First-principles data

1. acac(ads) + CH3OH(ads) → Hacac(ads) + CH3O(ads) on Rh(100), Hacac: acetylacetone (enol), acac: acetylacetonate: RPBE//rev-vdW-DF2 (remark: not checked against measurements) surface reaction energy ΔE, each adsorbate in its own cell -0.12 eV